Simulation summary

otherwise hydrogen-terminated Si(001) 2x1 surface with rebonded SB-type steps, reaction GeH3SiH3(g) → GeH3* + SiH3* (dissociative adsorption) at two neighbouring rebonded atoms at a step's foot (bare Si and bare Si), lateral cell area of 4.73 nm² by r2SCAN+rVV10 (remark: not checked against measurements) -> ΔE_ads before reaction (negative if bound) -0.44 eV, ΔE_rxn from the separated reactants to the product, at the most favourable site found -2.73 eV
α-cristobalite SiO₂(101) with a surface NH₂ density of 4.9 nm⁻², reaction N-H* + InMe3 → N-InMe2* + CH4 (first ligand exchange), lateral cell size 1.63 nm² by HSE06-D3(BJ)//r2SCAN+rVV10 with a CCSD(T) cluster correction (remark: not checked against measurements; the surface is metastable, as it has a lower form) -> pre-reaction adsorption energy (negative = energetically favorable) -1.21 eV, overall reaction energy ΔE (isolated reactants → isolated products) -1.23 eV, net energy change for adsorption plus surface reaction, starting from separated reactants and excluding product desorption -1.44 eV, volatile by-product desorption energy 0.22 eV
otherwise hydrogen-covered silicon (001)-(2×1) surface, reaction GeCl4(g) → GeCl3* + Cl* (dissociative adsorption) at the two atoms of one dimer (bare Ge and bare Ge), lateral cell area of 2.36 nm² by HSE06-D3(BJ)//r2SCAN+rVV10 (remark: not checked against measurements) -> ΔE_ads before reaction (negative if bound) -0.58 eV, ΔE_rxn from the separated reactants to the product -2.81 eV